First-principles data

rhombohedral CrHfCN [R3m] by PET-OMat-S (machine-learned potential) (remark: not the ground state) -> bulk modulus 222 GPa
cubic Cs$_2$KRhCl$_6$ [Fm$\bar{3}$m] by AM05 -> mean electron effective mass 0.89 m_e
trigonal Bi$_2$Se$_3$ [P31c], +2% biaxial strain in the (10-10) plane, other dimensions held by PET-MAD-S 1.6 (machine-learned potential) -> energy relative to the unstrained cell 3.558 meV/atom, mean in-plane stress, positive in tension 0.830 GPa
tetragonal Co$_4$Mg$_3$Ge [P4/mmm], at 10 GPa by DFT-PBEsol (remark: doubtful) -> net magnetic moment 0.1 μB/atom
AuH4WNTe4 [I-4], on the lattice of AgH4WNTe4 by HSE06+D3 -> theoretical smallest direct gap 1.305 eV
Na2Li2TiS2O2 [C2/m], at 16 GPa by DFT-PBEsol -> reflectance at 589 nm 24.28 %, refractive index at 589 nm 2.686, extinction coefficient at 589 nm 0.777, refractive index at 193 nm 2.371, extinction coefficient at 193 nm 1.284
monoclinic Sc$_2$FeC$_2$ [C2/m] by DFT (r2SCAN) -> volume 13 Å³/atom
trigonal Be$_4$Zn$_2$Se$_5$Te [P3m1], +0.5% biaxial strain in the (0001) plane by PBEsol0 -> theoretical smallest direct gap 3.476 eV
orthorhombic Y$_3$Pt$_4$As$_4$ [Immm], on the lattice of Y3Ni4As4 by HSEsol -> density of states within about 0.4 eV of the Fermi level 0.283 states/eV per atom
orthorhombic MnLi$_4$Au [Cmmm] by hybrid DFT (HSE06) (remark: not the ground state) -> density of states within about 0.4 eV of the Fermi level 0.351 states/eV per atom, largest spin moment on one atom 4.538 μB
double perovskite Sr$_2$AlNbO$_6$, +3% biaxial strain in the (001) plane by DFT (r2SCAN) -> theoretical smallest direct gap 3.301 eV
monoclinic Al$_4$S$_4$SeTe [C2/m] by DFT (LDA) -> formation energy -0.5 eV/atom
orthorhombic CBr$_3$F [Pnma], at 1.5 GPa by r2SCAN+D3(BJ) (remark: doubtful) -> hole mass (harmonic mean over directions) 2.768 m_e
V2AlO6 [C2/m] by PBEsol+DMFT -> largest lasting moment of a d shell in the paramagnet 0.426 μB, largest instantaneous moment of a d shell 1.514 μB, mass enhancement of the quasiparticles 1.627
tetragonal CuGaSiTe$_4$ [I$\bar{4}$], on the lattice of CuInSiTe4 by DFT-PBEsol -> elastic Debye temperature 196.6 K
tetragonal ScTiCu$_4$Ga$_2$ [P4/mmm] by rMS-RPBEl -> net magnetic moment 0.1 μB/atom